We ran r2SCAN+rVV10 on Br2 S1 Se1 Zr1 [No. 2] and found that its effective mass mn* for electrons 5° away from the c axis is 2.4 m₀, its electron m* at 4° relative to [11̄0] is 3.9 m₀ and its electron m* at 9° relative to [111̄] is 15 m₀. We ran r2SCAN+U on Ca1 Mn3 O12 Sr3 Ti1 [No. 28] and found that its electron effective mass along a is 0.27 m₀, its electron mass parallel to the b-axis is 0.42 m₀ and its electron m* (∥ c) is 1.7 m₀. We ran r2SCAN+U+rVV10 on Br6 Cr1 Na2 Sn1 [No. 1] and found that its electron effective mass me* at 7° from a is 1.8 m₀ and its electron m* at 23° relative to [11̄0] is 16 m₀. We ran r2SCAN+rVV10 on K1 La1 Te4 [No. 125] and found that its me* in the ab plane is 0.36 m₀ and its electron m* (∥ c) is 8.1 m₀. We ran r2SCAN+U+rVV10 on MgMnSnCl6 [P-31c] and found that its me* in the ab plane is 1.4 m₀ and its electron m* (∥ c) is 0.85 m₀. We ran r2SCAN+rVV10 on Bi2 Cs2 Ga1 Rb1 [No. 72] and found that its electron effective mass along a is 0.097 m₀, its electron m* (∥ c) is 0.11 m₀ and its electron mass parallel to the b-axis is 0.16 m₀. When Cl4 Pb1 Sr1 [No. 141] is calculated with r2SCAN+rVV10, the me* in the ab plane is 0.63 m₀. When K3Bi3TiS8 [R-3m] is calculated with r2SCAN+rVV10, the me* in the ab plane is 0.80 m₀ and the electron m* (∥ c) is 40 m₀. When Li1 N1 S1 Th1 [No. 129] is calculated with DFT (r2SCAN), the me* in the ab plane is 0.42 m₀ and the electron m* (∥ c) is 17 m₀. When Ga1 I4 Li1 Tl2 [No. 10] is calculated with r2SCAN+rVV10, the electron m* at 5° relative to [101] is 0.25 m₀, the electron mass parallel to the b-axis is 0.34 m₀ and the electron m* at 7° relative to [101̄] is 0.47 m₀. When Mn3 O8 Zn2 [No. 12] is calculated with r2SCAN+U, the electron mass 13° off the ab-plane normal is 0.78 m₀, the electron mass parallel to the b-axis is 1.7 m₀ and the electron effective mass me* at 13° from a is 2.1 m₀. When Cu2 Np1 Ra2 Se5 [No. 12] is calculated with r2SCAN+rVV10, the electron mass parallel to the b-axis is 2.4 m₀. When Ag3Bi3NpS8 [R-3m] is calculated with DFT (r2SCAN), the me* in the ab plane is 0.42 m₀ and the electron m* (∥ c) is 3.5 m₀. When Ag1 Br6 Cu1 Rb1 [No. 8] is calculated with r2SCAN+rVV10, the electron effective mass me* at 2° from a is 0.44 m₀, the electron mass 2° off the ab-plane normal is 4.8 m₀ and the electron mass parallel to the b-axis is 29 m₀. When Al2Se3 [Pnma] is calculated with DFT (r2SCAN), the electron effective mass along a is 0.48 m₀, the electron mass parallel to the b-axis is 0.77 m₀ and the electron m* (∥ c) is 1.6 m₀. We ran DFT (r2SCAN) on Cs3 Nb2 Nd1 O8 [No. 164] and found that its me* in the ab plane is 0.74 m₀ and its electron m* (∥ c) is 2.0 m₀. We ran r2SCAN+U+rVV10 on Cr1 I6 Mn1 Tl1 [No. 149] and found that its me* in the ab plane is 1.1 m₀ and its electron m* (∥ c) is 0.95 m₀. We ran r2SCAN+rVV10 on Ag2 Ba1 Se2 Si1 Te2 [No. 5] and found that its me* at 9° from the (100) plane normal is 0.33 m₀, its effective mass mn* for electrons 9° away from the c axis is 0.46 m₀ and its electron mass parallel to the b-axis is 0.50 m₀. We ran r2SCAN+rVV10 on Al1 Ba2 S5 Sb1 [No. 62] and found that its electron mass parallel to the b-axis is 0.61 m₀, its electron m* (∥ c) is 0.81 m₀ and its electron effective mass along a is 1.3 m₀. When Ca4MgAl2Si3O14 [P1] is calculated with DFT (r2SCAN), the me* at 3° from the (100) plane normal is 0.54 m₀ and the conduction-band effective mass normal to that direction is 0.47 m₀. We ran r2SCAN+rVV10 on Na2 Pm1 Te4 Y1 [No. 10] and found that its electron mass parallel to the b-axis is 0.41 m₀, its electron effective mass me* at 2° from a is 0.44 m₀ and its electron mass 2° off the ab-plane normal is 0.63 m₀. When Co1 Cr1 Mn1 O4 [No. 91] is calculated with r2SCAN+U, the me* in the ab plane is 1.5 m₀ and the electron m* (∥ c) is 3.3 m₀. We ran r2SCAN+rVV10 on Ag2 Ge1 Mn1 Te4 [No. 121] and found that its me* in the ab plane is 0.17 m₀ and its electron m* (∥ c) is 0.21 m₀. When KLaPuCl6 [P-31c] is calculated with r2SCAN+rVV10, the me* in the ab plane is 22 m₀. When RbCuFe2Cl8 [C2/m] is calculated with r2SCAN+U+rVV10, the electron mass parallel to the b-axis is 2.2 m₀. We ran DFT (r2SCAN) on Bi1 Cr1 F1 O4 [No. 12] and found that its electron m* at 6° relative to [101̄] is 1.5 m₀, its electron mass parallel to the b-axis is 4.0 m₀ and its electron mass 24° off the ab-plane normal is 4.3 m₀. We ran DFT (r2SCAN) on Sm2Si2O7 [P21/c] and found that its electron mass parallel to the b-axis is 1.1 m₀, its me* at 6° from the (100) plane normal is 4.5 m₀ and its effective mass mn* for electrons 6° away from the c axis is 5.8 m₀. We ran DFT (r2SCAN) on Cs3 F6 K2 Rb1 [No. 12] and found that its electron effective mass along a is 0.44 m₀, its electron mass parallel to the b-axis is 0.44 m₀ and its out-of-plane (⊥ ab) electron effective mass m* is 0.51 m₀. When Na4CeO4 [C2/m] is calculated with DFT (r2SCAN), the electron mass parallel to the b-axis is 9.3 m₀. We ran DFT (r2SCAN) on Co1 Rb3 Rh2 S6 [No. 12] and found that its electron effective mass me* at 2° from a is 0.46 m₀, its electron mass parallel to the b-axis is 0.49 m₀ and its electron mass 2° off the ab-plane normal is 0.94 m₀. We ran r2SCAN+rVV10 on K1 Se3 Tl1 [No. 36] and found that its electron effective mass along a is 0.16 m₀, its electron m* (∥ c) is 0.37 m₀ and its electron mass parallel to the b-axis is 0.70 m₀. When Cl3 In1 Mg1 [No. 62] is calculated with r2SCAN+rVV10, the electron mass parallel to the b-axis is 0.21 m₀, the electron effective mass along a is 0.60 m₀ and the electron m* (∥ c) is 29 m₀.